compound & symmetry & method & CBM effective mass [m_e] \\
\hline
LiAg$_{3}$I$_{4}$ & No. 121 & DFT (r2SCAN) & 0.26 \\